compound; space group; method; calculated minimum direct energy gap [eV]
ThPbSi2O8; I-4m2; r2SCAN+rVV10; 1.04